First-principles data

amorphous-phase InGaZnO₄, O atom (bonded to 2 In, 1 Ga and 1 Zn; 3.42 Å from the defect) at an O vacancy (charge 0; the missing O was bonded to 2 In and 1 Zn; nearest metals Zn at 1.7 Å, In at 1.8 Å, In at 2.2 Å, Zn at 2.7 Å and Zn at 3.1 Å) | LAK on r2SCAN geometries (remark: such values missed their lab check; a learned potential made the glass) | quadrupole coupling C_Q of ¹⁷O -2.59 MHz
non-crystalline In–Ga–Zn oxide with [In]:[Ga]:[Zn] = 4:2:3, O atom (bonded to 1 In and 1 Ga; 3.06 Å from the defect) at interstitial H (charge -1; as H on metal; nearest metals In at 1.8 Å, Zn at 1.8 Å, Ga at 2.8 Å, In at 2.9 Å and Zn at 3.0 Å) | r²SCAN (remark: such values missed their lab check; a learned potential made the glass; usually not the lowest form at this charge) | quadrupole coupling C_Q of ¹⁷O 4.81 MHz | field-gradient asymmetry η 0.61